Simulation summary

The (10-10) surface of ScTaN2 in P63/mmc was studied in DFT (r2SCAN), where its work function equals 3.36 eV.
Co2NbAl(11-20) in P6_3/mmc was studied in DFT (r2SCAN), where its work function equals 4.73 eV.
Within r²SCAN+rVV10, RhPdAuIn2(100) in Cmmm is found to have a work function of 4.65 eV.
Within DFT (PBEsol), Zr3Ta2Ga3C(0001) in P6_3/mcm is found to have a work function of 3.75 eV.
cubic antiperovskite La3AlN(110) was studied in DFT (r2SCAN), where its work function equals 2.14 eV.
Within DFT (r2SCAN), Hf26N35(001) in C2/m is found to have a work function of 5.94 eV.
The (15-1) surface of WSi2 in C2/m was studied in DFT (PBEsol), where its work function equals 4.98 eV. Measurements on WSi2 (I4/mmm) find a work function of 4.62 eV.
The (001) surface of K2ReO3 in Immm was studied in DFT (PBEsol), where its work function equals 1.68 eV.